Simulation summary

Calculations on a Si atom (bonded to 3 O at 1.63 to 1.65 Å and 1 B at 2.02 Å; bonded to the added B; 0.3 Å into the Si from the interface) at a Si dangling bond (backed by three Si, a model of the Pb1 centre) with B in place of the Si (charge -1; spin moment 1 μB; 1.0 Å into the Si from the interface) in a stack of SiO2/Si(001) with r²SCAN ΔSCF on HSE06 geometries (remark: atoms' shifts narrowly missed their lab check; one small model of the interface; the mean of any spin-split line; the frozen core made Si's shifts 12% too large in test molecules) yield a Si 2p CLS vs. the same atom with the defect absent of -0.91 eV. With HSE06 ΔSCF, we obtain for a Si atom (bonded to 3 C at 1.84 to 1.87 Å and 1 O at 1.85 Å; bonded to the added O; 3.3 Å into the 4H-SiC from the interface at the Si face (0001) of 4H-SiC) at a regular C-C bond with added O (charge +2; 0.9 Å into the 4H-SiC from the interface at the Si face (0001) of 4H-SiC) in a stack of SiO2 on the polar planes of SiC (4H polytype, model 4) (remark: atoms' shifts narrowly missed their lab check; one small model of the interface; atoms move off their sites; the passivant doesn't stay bonded at the defect; a bond of the stack has broken; the named bond stays whole, and another breaks; the frozen core made Si's shifts 12% too large in test molecules) a Si 2p core-level shift (CLS) referenced to the average binding energy inside the 4H-SiC with the defect absent of 1.98 eV.